Computed values

| Formula | System | Theory | Remark | Principal ⁶⁹Ga hyperfine value (smallest in size) [MHz] | Principal ⁶⁹Ga hyperfine value (middle in size) [MHz] | Principal ⁶⁹Ga hyperfine value (largest in size) [MHz] |
|---|---|---|---|---|---|---|
| beta-gallium(III) oxide | indium–calcium complex (In_Ga–Ca_Ga), charge 0, spin 1/2, on the Ga site with 6 O at a mean 2.00 Å and the Ga site with 6 O at a mean 2.00 Å, about C1 symmetry, nucleus: Ga with 6 O at 1.93 to 2.06 Å, 2.06 Å from the atom with the most spin | HSE06 | the isotropic part lacks core polarization | -43.7 | -44.6 | -45.6 |